Calculated properties

Task: estimate the DFT-r2SCAN result for Pd9MnMg2 (P4/mmm, no. 123).
Answer: shear modulus 45.0 GPa, Young's modulus 123 GPa, Poisson ratio 0.36, density 9.75 g/cm³, hydrostatic bulk modulus 148 GPa and universal anisotropy index 1.8

Task: estimate the DFT-r2SCAN result for AlPtMg2 (P6_3/mmc, no. 194).
Answer: shear modulus 56.3 GPa, Young's modulus 142 GPa, Poisson ratio 0.26, density 6.35 g/cm³, hydrostatic bulk modulus 94.2 GPa and universal anisotropy index 0.12

Task: estimate the DFT-r2SCAN result for GaInAg2La4 (R-3m, no. 166).
Answer: shear modulus 14.6 GPa, Young's modulus 40.1 GPa, Poisson ratio 0.37, density 6.94 g/cm³, hydrostatic bulk modulus 52.2 GPa and universal anisotropy index 0.74

Q: What does DFT-r2SCAN give for Mn3Ti3SiAs2 (P-62m, no. 189)?
A: The shear modulus is 79.1 GPa, the Young's modulus is 196 GPa, the Poisson ratio is 0.24, the density is 6.11 g/cm³, the hydrostatic bulk modulus is 124 GPa and the universal anisotropy index is 0.20.

Q: What does DFT-r2SCAN give for Ba3Y2F12 (P4/mbm)?
A: The shear modulus is 22.9 GPa, the Young's modulus is 61.0 GPa, the Poisson ratio is 0.33, the density is 5.09 g/cm³, the hydrostatic bulk modulus is 60.4 GPa and the universal anisotropy index is 0.12.

Task: estimate the r2SCAN+rVV10 result for SnBSe3 (P1).
Answer: shear modulus 13.0 GPa, Young's modulus 33.0 GPa, Poisson ratio 0.27, density 4.93 g/cm³, hydrostatic bulk modulus 21.6 GPa and universal anisotropy index 6.2

Task: estimate the DFT-r2SCAN result for ScMgAu (P-62m).
Answer: shear modulus 23.9 GPa, Young's modulus 65.7 GPa, Poisson ratio 0.37, density 7.34 g/cm³, hydrostatic bulk modulus 85.8 GPa and universal anisotropy index 2.5

Task: estimate the DFT-r2SCAN result for ZnAgBa2 (Amm2, no. 38).
Answer: shear modulus 6.2 GPa, Young's modulus 16.9 GPa, Poisson ratio 0.36, density 5.16 g/cm³, hydrostatic bulk modulus 18.6 GPa and universal anisotropy index 1.8